Simulation summary

* an extra Ni atom in amorphous TiSi2O6, charge +2, mean over cells' lowest sites: r2SCAN (remark: a learned potential made the glass) atoms-in-molecules (AIM) charge on Ni 1.33 e, N↑ − N↓ 2 μ_B